GGA-PBE run on tetragonal NiPtGeSi (110) surface in P4mm, 7.1-Å-thick slab finished: work function = 4.93 eV
GGA-PBE run on orthorhombic CoIr2 (100) surface in Immm, 4.0-Å-thick slab finished: work function = 4.72 eV
GGA-PBE run on ordered W0.5Mo0.5Te2, substitutional bismuth on the tellurium site (next to 2 Mo and 1 W) in a sheet, site fraction 1/24 finished: work function = 4.72 eV
GGA-PBE run on tetragonal ordered W0.5Mo0.5Si2 (101) surface in P4/mmm, 11.9-Å-thick slab finished: work function = 5.12 eV
r2SCAN+D3(BJ)-ATM run on rhombohedral Sn2AuIrZr2 (11-20) surface in R3m, 9.0-Å-thick slab finished: work function = 4.20 eV
GGA-PBE run on tetragonal MoGeSi (100) surface in I4mm, 4.9-Å-thick slab finished: work function = 4.81 eV
GGA-PBEsol run on ilmenite TiFeO3 in R-3, (10-11) surface, 8.3 Å film finished: work function = 4.46 eV
GGA-PBEsol run on HfSeTe, substitutional sulfur on the selenium site in a sheet, site fraction 1/12 finished: work function = 4.78 eV